{"formula": "trigonal Sc3LuO6", "sg": "P3m1, No. 156", "xc": "MACE-MPA-0 (machine-learned potential)", "energy of formation [eV/atom]": -3.62}